La2Rh3Si5 (Ibam), r2SCAN structure, axes c < a < b by r2SCAN + Boltzmann transport with a constant mean free path (remark: not checked against measurements) -> Δρ⊥/ρ0 (orbital, averaged over three axes, Bλ = 100 T·nm) 6.3 %, Δρ⊥/ρ0 (orbital, averaged over three axes, Bλ = 1000 T·nm) 120 %, ordinary (orbital) longitudinal magnetoresistance averaged over three axes at a field–mean-free-path product of 100 T nm 3.2 %, ordinary (orbital) longitudinal magnetoresistance averaged over three axes at a field–mean-free-path product of 1000 T nm 40 %
Heusler LuPd2In, r2SCAN structure by r2SCAN + SOC + Boltzmann transport with a constant mean free path (remark: not checked against measurements) -> Δρ⊥/ρ0 (orbital, averaged over three axes, Bλ = 100 T·nm) 1.0 %, Δρ⊥/ρ0 (orbital, averaged over three axes, Bλ = 1000 T·nm) 31 %, ordinary (orbital) longitudinal magnetoresistance averaged over three axes at a field–mean-free-path product of 100 T nm 0.34 %, ordinary (orbital) longitudinal magnetoresistance averaged over three axes at a field–mean-free-path product of 1000 T nm 10 %
YMgZn (P-62m, No. 189), r2SCAN structure by r2SCAN + SOC + Boltzmann transport with a constant mean free path (remark: not checked against measurements) -> Δρ⊥/ρ0 (orbital, averaged over three axes, Bλ = 100 T·nm) 2.7 %, Δρ⊥/ρ0 (orbital, averaged over three axes, Bλ = 1000 T·nm) 59 %, ordinary (orbital) longitudinal magnetoresistance averaged over three axes at a field–mean-free-path product of 100 T nm 1.3 %, ordinary (orbital) longitudinal magnetoresistance averaged over three axes at a field–mean-free-path product of 1000 T nm 26 %
NbNiAs2 (Pnma, No. 62), r2SCAN structure, axes b < a < c by HSE06 + Boltzmann transport with a constant mean free path (remark: not checked against measurements) -> Δρ⊥/ρ0 (orbital, averaged over three axes, Bλ = 100 T·nm) 2.0 %, Δρ⊥/ρ0 (orbital, averaged over three axes, Bλ = 1000 T·nm) 51 %, ordinary (orbital) longitudinal magnetoresistance averaged over three axes at a field–mean-free-path product of 100 T nm 0.99 %, ordinary (orbital) longitudinal magnetoresistance averaged over three axes at a field–mean-free-path product of 1000 T nm 23 %